monoclinic KSc₂InTe₄ (space group No. 12) was studied in r²SCAN+rVV10, where its calculated least direct gap equals 0.80 eV.
In experiments on BaLa2S4 (Th3P4 type, I-43d), the density is 5.09 g/cm³ (X-ray density). orthorhombic BaLa₂S₄ (space group No. 62) was studied in hybrid DFT (HSE06), where its calculated least direct gap equals 2.76 eV, its density equals 4.60 g/cm³ and its energy above competing phases equals -17 meV/atom.
hexagonal LuBr₃ (space group No. 194) was studied in hybrid DFT (HSE06), where its calculated least direct gap equals 4.55 eV.
orthorhombic K₂Ni₃Te₄ (space group No. 69) was studied in hybrid DFT (HSE06), where its calculated least direct gap equals 1.32 eV.
hexagonal KLiBeF₄ (space group No. 173) was studied in r²SCAN0, where its calculated least direct gap equals 10.54 eV, its density equals 2.36 g/cm³ and its energy above competing phases equals -1 meV/atom.
Within hybrid DFT (HSE06), trigonal LiSr₄AsSe₃ (space group No. 156) is found to have a calculated least direct gap of 2.47 eV.
tetragonal FrSrSb (space group No. 129) was studied in hybrid DFT (HSE06), where its calculated least direct gap equals 1.75 eV.
tetragonal Mg(BF₄)I (space group No. 135) was studied in hybrid DFT (HSE06), where its calculated least direct gap equals 5.42 eV.
Within hybrid DFT (HSE06), LuBiO3 (space group Pnma) is found to have a calculated least direct gap of 3.97 eV.
Within hybrid DFT (HSE06), LaY3Be2O8 (space group P21) is found to have a calculated least direct gap of 5.94 eV.
Within r²SCAN+D4, monoclinic (C₂H₆O)(Br₂) (space group No. 15) is found to have a calculated least direct gap of 2.63 eV.
NaBO2 (space group R-3c) was studied in hybrid DFT (HSE06), where its calculated least direct gap equals 6.04 eV.